DFT-PBEsol run on isolated Co adatom on Rh(110) (remark: the same calculation in r2SCAN+rVV10 missed its lab check on metal adatoms) finished: adsorption energy from the free atom (negative if bound) = -5.188 eV
DFT-PBEsol run on single W adatom on Cu(110) with both in-plane lattice constants reduced by 1.5% (remark: the same calculation in r2SCAN+rVV10 missed its lab check on metal adatoms; the adatom is metastable, as it's lower once it enters or rearranges the surface; the adatom is partly embedded, or the surface buckles under it) finished: adsorption energy from the free atom (negative if bound) = -4.997 eV